First-principles data

crystal  space group  case  theory  result
MgPb₃S₂Se₂  R3̄m  -  SevenNet-l3i5 (machine-learned potential)  softest optical mode frequency at q = 0 (negative if unstable) 31.92 cm-1
TiSHI  R3m  -  SevenNet-l3i5+D3(BJ) (machine-learned potential)  formation energy -1.02 eV/atom
SrNiCuZn  R3m  -  PBEsol  formation energy -0.15 eV/atom
Hf₄Si₂CO  P3̄m1  -  optB86b-vdW  formation energy -1.15 eV/atom
HfAuZn4  P6/mmm  -0.8% uniaxial strain along [0001]  HSE06  density of states N(E) averaged over approximately EF ± 0.2 eV 0.284 states/eV per atom
MgSnTe₂  P4/nmm  -  PBEsol  single-crystal elastic constant C44 19.72 GPa; Poisson's ratio (Voigt–Reuss–Hill average) 0.242; longitudinal acoustic velocity (polycrystalline average) 3.907 km/s; speed of sound (shear waves, polycrystal) 2.280 km/s; ΘD (elastic) 245.9 K
Ag₇In  Fm3̄m  -  PBEsol  formation energy -0.04 eV/atom
YGaSnSi  P4/mmm  -  r2SCAN  a 4.312 angstrom; c lattice constant 9.099 angstrom; ρ 5.995 g/cc; average distance from each atom to its closest neighbor 2.896 angstrom; shortest bond length from Sn to its first coordination sphere 3.049 angstrom; longest Sn bond length in the first coordination shell 3.518 angstrom